Pb3SeTe2 (P-1, No. 2), neutral vacant tellurium site (site 2 of 3), 24-atom cell, from the pure elements; PET-OMAD-S (machine-learned potential); E_f: 2.09 eV